- TiCl4(ads) on bare cubic-phase TaN(100), distorted, coverage 0.65 per nm², intact: vdW-DF2 (remark: the same calculation in r2SCAN+rVV10 missed its lab check; the clean slab has a lower form in this method; the thin slab distorts; the surface is metastable, as it has a lower form) adsorption energy (negative if bound) -3.70 eV